Simulation summary

With r2SCAN, we obtain for a zinc–sulfur divacancy (V_Zn–V_S) in cubic ZnS (charge state 0) (remark: such values missed their lab check, which had only other elements) an initial-state contribution to the S 2p XPS binding-energy shift from the pristine crystal, averaged over 3 atoms 2.8 Å from the defect centre of -0.97 eV, an initial-state contribution to the Zn 2p XPS binding-energy shift from the pristine crystal, averaged over 3 atoms 3.4 Å from the defect centre of 0.72 eV, an initial-state contribution to the Zn 2p XPS binding-energy shift from the pristine crystal, averaged over 6 atoms 3.9 Å from the defect centre of -0.27 eV, an initial-state contribution to the Zn 2p XPS binding-energy shift from the pristine crystal, averaged over 3 atoms 4.7 Å from the defect centre of -0.40 eV and an initial-state S 2p core-level binding energy shift relative to the pristine crystal for an atom 4.8 Å from the defect center of 0.37 eV.